Computed values

rev-vdW-DF2//r2SCAN+rVV10 gives the reaction As2(g) → As2* (adsorption of a growth species) on clean InAs(001) β2(2×4) (periodic surface cell, 2.96 nm²) (remark: not checked against measurements) an adsorption energy E_ads (negative if bound) of -1.09 eV.

rev-vdW-DF2 gives atomic Si on the Al-terminated γ-TiAl(110) surface (indices of the four-atom cell, 1.5 Si atoms/nm², most stable site) (remark: this method missed its lab check on pure metals; metastable, as a structure with a displaced host atom lies lower) an adsorption energy of Si referenced to solid Si, negative if exothermic of 0.09 eV.

RPBE//r2SCAN+rVV10 predicts that the reaction InCl(g) → InCl* (adsorption of a growth species) on clean GaAs(001)-c(4×4)α surface (periodic surface cell, 1.28 nm²) (remark: not checked against measurements; includes a rearrangement of the surface) has an adsorption energy E_ads (negative if bound) of -0.79 eV.

rev-vdW-DF2//r2SCAN+rVV10 predicts that the reaction GaCl(g) → GaCl* (adsorption of a growth species) on clean (2×2)-reconstructed InN(0001̄) with indium adatoms (periodic surface cell, 1.30 nm²) (remark: not checked against measurements; a bond of the slab itself opens) has an adsorption energy E_ads (negative if bound) of -2.79 eV.

rev-vdW-DF2 on r2SCAN+rVV10 geometries gives one He atom on free-standing graphene with a trivacancy (remark: r2SCAN+rVV10 missed its lab check on the few such cases measured) an E_ads (physisorption, negative = bound) of -0.021 eV.

RPBE-D3(0) on r2SCAN+rVV10 geometries predicts that one HF molecule on free-standing graphene with a trivacancy (remark: r2SCAN+rVV10 missed its lab check on the few such cases measured; the molecule can also react with the sheet) has an E_ads (physisorption, negative = bound) of -0.197 eV.